First-principles data

## HfZrO4 (Pc), Al on Zr's site next to La on Zr's site, polar orthorhombic phase, Hf and Zr in alternate (001) planes, charge -1, spin 1/2, about C1 symmetry, nucleus: O with 2 Zr at 2.06 to 2.15 Å and 1 Hf at 2.13 Å, 2.65 Å from the atom with the most spin
HSE06 hybrid DFT results
remark: this charge is never the stable one
smallest-magnitude principal value of the ¹⁷O hyperfine tensor: -0.26 MHz
intermediate-magnitude principal value of the ¹⁷O hyperfine tensor: -0.41 MHz
¹⁷O A-tensor eigenvalue of largest magnitude: -16.4 MHz
core spin-polarisation contribution to A_iso(¹⁷O): 4.41 MHz

## hydrogen loss from adsorbed HCOOH (HCOOH* → HCOO* + H*) on the Ir(211) slab carrying 1.6 preadsorbed C5H4Me groups per nm², surface cell area 1.82 nm²
harmonic transition-state theory on RPBE//rev-vdW-DF2 results
log10 of the forward rate coefficient in s⁻¹ at 200 °C: 12.7
log10 of the forward rate coefficient in s⁻¹ at 300 °C: 12.8
log10 of the forward rate coefficient in s⁻¹ at 400 °C: 12.8
log₁₀(k_−1/s⁻¹), reverse step, per site with θ = 1 for each reacting adsorbate, T = 300 °C: 2.1

## hydroxylated rutile SnO2(110) (OH_t 4.7 nm⁻², OH_br 4.7 nm⁻²), O atom (in C2F3O2; bonded to C; accepting an H bond from O) of the adsorbed product of the step OH* + CF3COOH → O2CCF3* + H2O, areal coverage of 0.78 per square nanometer
r2SCAN ΔSCF on r2SCAN+rVV10 geometries results
remark: not checked against measurements; the product may have lower forms
O 1s XPS chemical shift referenced to the O atom bonded to C in the free CF3COOH molecule: -2.06 eV
O 1s CLS in the initial-state approximation, relative to O bonded to C in isolated CF3COOH molecules: -0.36 eV
final-state contribution to the O 1s core-level shift relative to O bonded to C in gas-phase CF3COOH: -1.70 eV

## reaction of HF and H3O⁺ with Ge(GeH3)2(OH)-GeH3 in water breaking the Ge-Ge bond (cluster model of Ge), associative route in 1 M pre-associated etchant with 3 extra explicit solvent waters
LC-ωPBE-D3(BJ)/SMD//B3LYP-D4 results
remark: this method missed its lab check
relative Gibbs energy of the pre-reactive complex (25 °C, separated reactants as zero): 5.7 kJ/mol
ΔG of the first intermediate (adduct) vs. separated reactants at 25 °C: 4.3 kJ/mol
Gibbs free energy of TS2 (Ge–Ge bond cleavage) relative to the separated reactants at 25 °C: 167.5 kJ/mol
Gibbs free energy of the second intermediate (bond cleaved, new group on the central atom) relative to the separated reactants at 25 °C: 149.4 kJ/mol
Gibbs free energy of TS3 (2 H transfers) relative to the separated reactants at 25 °C: 153.2 kJ/mol
G_rel of the product complex (25 °C, reference: infinitely separated reactants): 4.6 kJ/mol